{"compound": "Al1 Ca1 Ge3", "space_group": "P4/nmm, No. 129", "method": "r2SCAN", "formation energy [eV/atom]": -0.1}
{"compound": "Ge3 Mo1 Se6", "space_group": "P2/c, No. 13", "method": "r2SCAN+rVV10", "formation energy [eV/atom]": -0.3}
{"compound": "TiGaSn", "space_group": "P4/mmm", "method": "r2SCAN", "formation energy [eV/atom]": -0.3}
{"compound": "Ag3 Mg3 Sc4", "space_group": "P4mm, No. 99", "method": "r2SCAN", "formation energy [eV/atom]": -0.2}
{"compound": "O5 Pt3 Rh1", "space_group": "Pmm2, No. 25", "method": "r2SCAN", "formation energy [eV/atom]": -0.6}
{"compound": "Ca2 O3 Zr1", "space_group": "P4/mmm, No. 123", "method": "r2SCAN", "formation energy [eV/atom]": -2.9}
{"compound": "Ti3OsIr", "space_group": "P4/mmm", "system": "no spin", "method": "r2SCAN", "formation energy [eV/atom]": -0.8}
{"compound": "In1 Ni2 V2", "space_group": "P4/mbm, No. 127", "method": "r2SCAN", "formation energy [eV/atom]": -0.1}
{"compound": "Cr1 O2 Sc1", "space_group": "P2/c, No. 13", "method": "r2SCAN", "formation energy [eV/atom]": -2.7}
{"compound": "niobium monofluoride", "space_group": "Pmmn, No. 59", "method": "r2SCAN", "formation energy [eV/atom]": -1.8}
{"compound": "Hf4 La3 N3", "space_group": "P3, No. 143", "method": "r2SCAN", "formation energy [eV/atom]": -1.1}
{"compound": "silicon dioxide", "space_group": "R-3m, No. 166", "measured": "SiO2 (α quartz, P3121): formation enthalpy -911 kJ/mol (298.15 K)", "method": "r2SCAN+U+rVV10", "formation energy [eV/atom]": -3.0}
{"compound": "Co1 Cu2 O5 Sb1", "space_group": "Cm, No. 8", "method": "r2SCAN+U+rVV10", "formation energy [eV/atom]": -1.1}
{"compound": "Al1 Fe2 Sb1", "space_group": "P-3m1, No. 164", "method": "r2SCAN+rVV10", "formation energy [eV/atom]": -0.1}
{"compound": "Hf1 O5 Sn3", "space_group": "P21/c, No. 14", "method": "r2SCAN+rVV10", "formation energy [eV/atom]": -2.2}
{"compound": "Au2 Fe1", "space_group": "I4/mmm, No. 139", "method": "r2SCAN", "formation energy [eV/atom]": 0.1}